| Formula | Space group | Theory | Shortest Rh–Sb bond length [Å] | Shortest Ni–Sb bond length [Å] | Shortest La–Ni bond length [Å] |
|---|---|---|---|---|---|
| tetragonal La2NiRh3Sb4 | P-4m2, #115 | r²SCAN | 2.61 | 2.62 | 3.38 |